{"compound": "BaTiO3", "space_group": "C2221", "system": "interstitial Ti", "method": "r2SCAN with HSE06 band edges", "number of unpaired electrons in the +4 charge state": 0.00, "number of unpaired electrons in the +3 charge state": 1, "number of unpaired electrons in the +2 charge state": 0.00}
{"compound": "rhombohedral BiI3", "space_group": "R-3", "system": "Ni on Bi's site", "method": "r2SCAN+rVV10 with HSE06 band edges", "number of unpaired electrons in the +1 charge state": 0.00, "number of unpaired electrons in the 0 charge state": 1, "number of unpaired electrons in the -1 charge state": 2, "number of unpaired electrons in the -2 charge state": 1, "number of unpaired electrons in the -3 charge state": 0.00}
{"compound": "MgSnN2", "space_group": "I-42d, no. 122", "system": "C on the N site", "method": "r2SCAN with HSE06 band edges", "number of unpaired electrons in the +1 charge state": 2, "number of unpaired electrons in the 0 charge state": 1, "number of unpaired electrons in the -1 charge state": 0.00}
{"compound": "MgZn7O8", "space_group": "Cm", "system": "Li on Zn's site, site 2a at 0.58 0 0.67", "method": "r2SCAN with HSE06 band edges", "remark": "further charges may be stable", "number of unpaired electrons in the 0 charge state": 1, "number of unpaired electrons in the -1 charge state": 0.00}
{"compound": "LaMg2NbN4", "space_group": "Pmn21, no. 31", "system": "Al on the Mg site", "method": "r2SCAN with HSE06 band edges", "remark": "further charges may be stable", "number of unpaired electrons in the +1 charge state": 0.00, "number of unpaired electrons in the 0 charge state": 1}
{"compound": "CaGeO3", "space_group": "I41/a, no. 88", "system": "vacant Ge site, site 4b at 0 0.25 0.62", "method": "r2SCAN with HSE06 band edges", "number of unpaired electrons in the -3 charge state": 1, "number of unpaired electrons in the -4 charge state": 0.00}
{"compound": "Be2Te7Cl6", "space_group": "Pnnm, no. 58", "system": "Se on the Cl site, site 8h at 0.14 0.15 0.15", "method": "r2SCAN+rVV10 with HSE06 band edges", "number of unpaired electrons in the +1 charge state": 0.00, "number of unpaired electrons in the 0 charge state": 1, "number of unpaired electrons in the -1 charge state": 0.00}
{"compound": "Sr2TiO3F2", "space_group": "P4/nmm, no. 129", "system": "Nb on the Ti site", "method": "r2SCAN with HSE06 band edges", "remark": "further charges may be stable", "number of unpaired electrons in the +1 charge state": 0.00, "number of unpaired electrons in the 0 charge state": 1}
{"compound": "chalcopyrite AgGaS2", "space_group": "I-42d", "system": "interstitial Ga", "method": "r2SCAN with HSE06 band edges", "remark": "further charges may be stable", "number of unpaired electrons in the +3 charge state": 0.00, "number of unpaired electrons in the +2 charge state": 1, "number of unpaired electrons in the +1 charge state": 0.00}
{"compound": "BeSiP2", "space_group": "I-42d", "system": "Be vacancy", "method": "r2SCAN with HSE06 band edges", "remark": "further charges may be stable", "number of unpaired electrons in the +2 charge state": 0.00, "number of unpaired electrons in the -1 charge state": 1, "number of unpaired electrons in the -2 charge state": 0.00}
{"compound": "K2MgH4", "space_group": "I4/mmm, no. 139", "system": "Sc on the Mg site", "method": "r2SCAN with HSE06 band edges", "number of unpaired electrons in the +1 charge state": 0.00, "number of unpaired electrons in the 0 charge state": 1, "number of unpaired electrons in the -1 charge state": 2}
{"compound": "monoclinic Ga2S3", "space_group": "Cc", "system": "Mg on Ga's site, site 4a at 0 0.07 0", "method": "r2SCAN with HSE06 band edges", "remark": "further charges may be stable", "number of unpaired electrons in the 0 charge state": 1, "number of unpaired electrons in the -1 charge state": 0.00}
{"compound": "cinnabar (HgS)", "space_group": "P3221", "system": "Hg on S's site", "method": "r2SCAN+rVV10 with HSE06 band edges", "remark": "further charges may be stable", "number of unpaired electrons in the +2 charge state": 0.00, "number of unpaired electrons in the 0 charge state": 0.00, "number of unpaired electrons in the -1 charge state": 1, "number of unpaired electrons in the -2 charge state": 0.00}
{"compound": "Cu2InAlSe4", "space_group": "I-4, no. 82", "system": "Cu on the In site", "method": "r2SCAN with HSE06 band edges", "remark": "further charges may be stable", "number of unpaired electrons in the 0 charge state": 2, "number of unpaired electrons in the -1 charge state": 1, "number of unpaired electrons in the -2 charge state": 0.00}
{"compound": "chalcopyrite MgSnSb2", "system": "vacant Sb site", "method": "r2SCAN+rVV10 with HSE06 band edges", "number of unpaired electrons in the +1 charge state": 0.00, "number of unpaired electrons in the 0 charge state": 1, "number of unpaired electrons in the -1 charge state": 0.00}
{"compound": "ZnTiF6", "space_group": "R-3, no. 148", "system": "O on the F site", "method": "r2SCAN with HSE06 band edges", "number of unpaired electrons in the +2 charge state": 1, "number of unpaired electrons in the +1 charge state": 2, "number of unpaired electrons in the 0 charge state": 1, "number of unpaired electrons in the -1 charge state": 0.00}
{"compound": "BaSr2GaO4F", "space_group": "I4/mcm, no. 140", "system": "vacant Sr site", "method": "r2SCAN with HSE06 band edges", "remark": "further charges may be stable", "number of unpaired electrons in the -1 charge state": 1, "number of unpaired electrons in the -2 charge state": 0.00}
{"compound": "LaInS3", "space_group": "Pnma, no. 62", "system": "S on the In site", "method": "r2SCAN with HSE06 band edges", "remark": "further charges may be stable", "number of unpaired electrons in the +2 charge state": 1, "number of unpaired electrons in the +1 charge state": 0.00}
{"compound": "Ca2GeSiN4", "space_group": "I-4, no. 82", "system": "vacant Ca site, site 2c at 0 0.5 0.25", "method": "r2SCAN with HSE06 band edges", "number of unpaired electrons in the -1 charge state": 1, "number of unpaired electrons in the -2 charge state": 0.00}
{"compound": "CuIn2PS2", "space_group": "I-4m2", "system": "P on S's site", "method": "r2SCAN with HSE06 band edges", "remark": "further charges may be stable", "number of unpaired electrons in the 0 charge state": 1, "number of unpaired electrons in the -1 charge state": 0.00}
{"compound": "K2Zr(BO3)2", "space_group": "R-3m", "system": "Zr on K's site", "method": "r2SCAN with HSE06 band edges", "number of unpaired electrons in the +3 charge state": 0.00, "number of unpaired electrons in the +2 charge state": 1, "number of unpaired electrons in the +1 charge state": 0.00, "number of unpaired electrons in the 0 charge state": 1, "number of unpaired electrons in the -1 charge state": 0.00}
{"compound": "BN", "space_group": "F-43m", "system": "Si on N's site", "method": "r2SCAN with HSE06 band edges", "remark": "further charges may be stable", "number of unpaired electrons in the +1 charge state": 2, "number of unpaired electrons in the 0 charge state": 1, "number of unpaired electrons in the -1 charge state": 0.00}
{"compound": "Mg2GeO4", "space_group": "Fd-3m, no. 227", "system": "vacant Mg site", "method": "r2SCAN with HSE06 band edges", "remark": "further charges may be stable", "number of unpaired electrons in the -1 charge state": 1, "number of unpaired electrons in the -2 charge state": 0.00}
{"compound": "La2Cu2O2TeS", "space_group": "P4mm", "system": "N on S's site", "method": "r2SCAN with HSE06 band edges", "remark": "further charges may be stable", "number of unpaired electrons in the 0 charge state": 1, "number of unpaired electrons in the -1 charge state": 0.00}